Computed values

HfMo6P4 (P-6m2) was studied in PBEsol (remark: without LO-TO splitting), where its maximum zone-center phonon frequency (no LO-TO splitting) equals 429 1/cm. Within CHGNet 0.3.0 (machine-learned potential), rhombohedral Mg4Zn3O7 (R3m, no. 160) ((11-20)-plane biaxial strain: -4.5%, cell clamped out of plane) is found to have an elastic strain energy of 51.96 meV per atom and a mean in-plane stress σ∥ (positive = tensile) of -21.32 GPa. rhombohedral In4Al3As4P3 (R3m, no. 160) was studied in PBEsol, where its theoretical min. direct gap equals 0.426 eV. WTi2IrO8 (Cmm2) (at 10 GPa) was studied in PBEsol, where its atomic volume equals 10 Å^3/atom.